crystal & method & result \\
\hline
a Σ19(331) grain boundary in Cu with S in hole 1 and S in hole 2, in a 2-fold cell & PET-MAD (a learned potential, grain ang: 18, relaxed ang: 13) & GB segregation energy E$_{seg}$ per defect -0.732 eV; grain boundary excess energy 0.0659 J m-2; GB expansion e$_{GB}$ 1.21 Å \\
Σ11(113) grain boundary in Cu with C in hole 1 and C for its tight atom & PET-MAD (a learned potential) & GB segregation energy E$_{seg}$ per defect 0.216 eV; grain boundary excess energy 0.999 J m-2; GB expansion e$_{GB}$ 1.54 Å \\
(10-11) boundary between ruthenium grains with interstitial carbon impurities in cavities 1 and 3 & r2SCAN & GB segregation energy E$_{seg}$ per defect -0.453 eV; grain boundary excess energy -0.53 J m-2; GB expansion e$_{GB}$ 1.04 Å; specific resistance 0.979 fΩ m² \\